compound & space group & theory & remark & net moment [μB/atom] \\
\hline
Sc3InO6 & Pcca & HSE06 & - & 0.00 \\
CsTaP2 & C2/c & r2SCAN & - & 0.00 \\
Sc3Hf11C13 & R-3m & PBEsol & - & 0.00 \\
Ta4CN3 & P-6m2 & r2SCAN & - & 0.00 \\
Pr2Pd2O7 & Fd-3m & r2SCAN & 4f moments left out & 0.00 \\
GaGePN4 & R3 & HSE06 & - & 0.00 \\
V15AlB16 & Pmm2 & r2SCAN & - & 0.00 \\
Sr3SnSeS3 & R3m & r2SCAN & - & 0.00 \\